Simulation summary

D03 AlV3, element: N; the filling of voids (a learned potential's choice of filling); inserted N per f.u.: 1